Calculated properties

formula, symmetry, method, result
cadmium manganese oxide (Cd2Mn3O8), C2/m, r2SCAN+U, capacity on filling it with Li 51 mAh/g; mean voltage of filling it with Li 2.43 V
BiPbO2F, P4/nmm, optB86b-vdW, volume 17.2 Å³/atom